First-principles data

Crystal  Symmetry  System  Theory  Remark  Result  experiment
HfPtSe<sub>3</sub>Te  No. 156  +1.5% biaxial strain in the (0001) plane, other dimensions held  HSE06+D3(BJ)  -  strain energy 5.681 meV atom⁻¹; average in-plane stress (tensile positive) 2.572 GPa  -
Ag<sub>2</sub>Ni<sub>2</sub>AsP  No. 99  -  DFT (r2SCAN)  -  calculated band gap 0.00 eV  -
CaRh<sub>4</sub>P<sub>3</sub>  No. 123  -  DFT (r2SCAN)  -  cell parameter a 3.964 angstrom; unit-cell parameter c 7.616 angstrom; density 7.558 g cm⁻³; average nearest-neighbor distance ⟨d<sub>NN</sub>⟩ 2.436 angstrom  -
AgZnAsS4  I-4  -  AM05  -  volume per atom 21.3 Å³ per atom  -
TaAu  P4/nmm  -2.4% uniaxial strain along [100]  PET-OMAD-S (machine-learned potential)  -  strain energy 6.157 meV atom⁻¹; uniaxial tensile stress (negative in compression) -4.597 GPa  -
BaCaZn<sub>2</sub>Ag<sub>2</sub>  No. 164  -  hybrid DFT (HSE06)  -  volume per atom 26.5 Å³ per atom  -
Ba<sub>2</sub>CoIr<sub>3</sub>Cu<sub>2</sub>  No. 6  -  r2SCAN+rVV10  -  density of states within about 0.4 eV of the Fermi energy 0.430 states/eV per atom; spin polarization around the Fermi energy -11.09 %; maximum atom-resolved spin moment 1.942 μB  -
luzonite (Cu<sub>3</sub>AsS<sub>4</sub>)  -  -  DFT-PBEsol  -  C<sub>33</sub> 111.3 GPa; C<sub>44</sub> 46.56 GPa; ν<sub>VRH</sub> 0.325; longitudinal wave velocity of the polycrystalline aggregate 5.308 km s⁻¹; S-wave velocity of the polycrystalline material 2.702 km s⁻¹; Debye temperature from elastic wave velocities 345.4 K  Cu3AsS4 (phase not stated): longitudinal speed of sound = 5.5 km/s (298 K, ultrasound), transverse speed of sound = 3.3 km/s (298 K, ultrasound)
YSc<sub>2</sub>InN<sub>4</sub>  No. 65  -0.5% biaxial strain in the (001) plane  DFT (r2SCAN)  -  cell parameter a 6.486 angstrom; unit-cell parameter b 9.332 angstrom; unit-cell parameter c 3.309 angstrom; density 5.797 g cm⁻³; average nearest-neighbor distance ⟨d<sub>NN</sub>⟩ 2.312 angstrom; d<sub>min</sub>(Sc–first shell) 2.317 angstrom  -
Sn<sub>2</sub>PbSi  No. 160  -  WC  -  density of states within about 0.2 eV of the Fermi energy 0.160 states/eV per atom  -
FeNi<sub>2</sub>Te<sub>4</sub>  No. 12  at 7.5 GPa  DFT-PBEsol  doubtful: the average over energy may be far from the value at the Fermi level itself, and can even change the other way  density of states within about 0.2 eV of the Fermi energy 0.763 states/eV per atom  -
HgBe7S5Se3  P3m1  -  PET-OMat-S+D3(BJ) (machine-learned potential)  -  C<sub>44</sub> 41.88 GPa; ν<sub>VRH</sub> 0.252; longitudinal wave velocity of the polycrystalline aggregate 5.947 km s⁻¹; S-wave velocity of the polycrystalline material 3.423 km s⁻¹; Debye temperature from elastic wave velocities 447.3 K  -